Simulation summary

## YScS2 (#166)
r2SCAN results
field gradient Vzz (Y): -0.49 ×10²¹ V/m²
field gradient's asymmetry (Y): 0.00
field gradient Vzz (Sc): 0.07 ×10²¹ V/m²
field gradient's asymmetry (Sc): 0.00
quadrupole coupling size (Sc): 0.389 MHz
highest NQR line (Sc): 0.083 MHz

## CsRb2RuF6 (#59)
r2SCAN results
field gradient Vzz (Cs): -12.8 ×10²¹ V/m²
field gradient's asymmetry (Cs): 0.50
quadrupole coupling size (Cs): 1.06 MHz
highest NQR line (Cs): 0.222 MHz
field gradient Vzz (Rb): 4.24 ×10²¹ V/m²
field gradient's asymmetry (Rb): 0.39

## Sc4NiRh (#15)
r2SCAN results
field gradient Vzz (Ni): 0.79 ×10²¹ V/m²
field gradient's asymmetry (Ni): 0.69
quadrupole coupling size (Ni): 3.09 MHz
highest NQR line (Ni): 1.67 MHz
field gradient Vzz (Rh): 6.96 ×10²¹ V/m²
field gradient's asymmetry (Rh): 0.37

## Au6Zn8Ga (#148)
r2SCAN results
field gradient Vzz (Ga): 10.7 ×10²¹ V/m²
field gradient's asymmetry (Ga): 0.00
quadrupole coupling size (Ga): 44.0 MHz
highest NQR line (Ga): 22.0 MHz

## Mg2Ni3Ga (#194)
r2SCAN results
field gradient Vzz (Mg): -0.62 ×10²¹ V/m²
field gradient's asymmetry (Mg): 0.00
quadrupole coupling size (Mg): 2.99 MHz
highest NQR line (Mg): 0.896 MHz
field gradient Vzz (Ni): -4.14 ×10²¹ V/m²
field gradient's asymmetry (Ni): 0.52

## Nb3Al2N (#213)
r2SCAN results
field gradient Vzz (Nb): 9.56 ×10²¹ V/m²
field gradient's asymmetry (Nb): 0.32
quadrupole coupling size (Nb): 74.0 MHz
highest NQR line (Nb): 12.2 MHz
field gradient Vzz (Al): -1.07 ×10²¹ V/m²
field gradient's asymmetry (Al): 0.00

## NaRa3PdO6 (#167)
r2SCAN results
field gradient Vzz (Na): -1.73 ×10²¹ V/m²
field gradient's asymmetry (Na): 0.00
quadrupole coupling size (Na): 4.35 MHz
highest NQR line (Na): 2.18 MHz
field gradient Vzz (Ra): -28.0 ×10²¹ V/m²
field gradient's asymmetry (Ra): 0.85

## TbIr4B4 (#86)
r2SCAN results
field gradient Vzz (B): 1.39 ×10²¹ V/m²
field gradient's asymmetry (B): 0.65
quadrupole coupling size (B): 1.37 MHz
highest NQR line (B): 0.731 MHz

## Y2PdPt4Ga3 (#115)
r2SCAN results
field gradient Vzz (Y): 5.43 ×10²¹ V/m²
field gradient's asymmetry (Y): 0.21
field gradient Vzz (Pd): -3.64 ×10²¹ V/m²
field gradient's asymmetry (Pd): 0.00
quadrupole coupling size (Pd): 58.0 MHz
highest NQR line (Pd): 17.4 MHz

## CoF3 (I4/mcm)
r2SCAN+U results
field gradient Vzz (Co): 19.4 ×10²¹ V/m²
field gradient's asymmetry (Co): 0.29
quadrupole coupling size (Co): 197 MHz
highest NQR line (Co): 41.8 MHz

## AgMgCrCl6 (#163)
r2SCAN+U results
field gradient Vzz (Cr): 0.015 ×10²¹ V/m²
field gradient's asymmetry (Cr): 0.00
quadrupole coupling size (Cr): 0.053 MHz
highest NQR line (Cr): 0.027 MHz
field gradient Vzz (Cl): 11.0 ×10²¹ V/m²
field gradient's asymmetry (Cl): 1

## AuScAs2O7 (#5)
r2SCAN results
field gradient Vzz (Sc): -1.85 ×10²¹ V/m²
field gradient's asymmetry (Sc): 0.23
quadrupole coupling size (Sc): 9.84 MHz
highest NQR line (Sc): 2.10 MHz
field gradient Vzz (As): 12.3 ×10²¹ V/m²
field gradient's asymmetry (As): 0.82